Calculated properties

1. orthorhombic Ga3As2Sb (Imm2), (010) facet, 6.3 Å thick: PBE electron affinity 4.5 eV
2. tetragonal ScInN2 (P4/mmm), (110) facet, 4.6 Å thick: PBEsol electron affinity 3.8 eV
3. InSb3Te6, isolated sheet: PBEsol (remark: doubtful) electron affinity 4.7 eV
4. hexagonal SiC (P6_3/mmc), (10-10) facet, 4.9 Å thick: PBEsol electron affinity 5.8 eV [experiment: SiC (6H, P63mc): electron affinity 3.8 eV]
5. rhombohedral SnGeSTe (R3m), (11-20) facet, 4.1 Å thick: PBE electron affinity 3.7 eV
6. rhombohedral InGaO3 (R-3), (0001) facet, 18.8 Å thick: PBEsol electron affinity 4.6 eV
7. BeCd4Se2Te3 (Cm), (010) surface, 6.5 Å film: r2SCAN electron affinity 3.7 eV
8. monoclinic NbSeSBr2 (C2/m), isolated sheet, N = 2 layers: LDA electron affinity 4.6 eV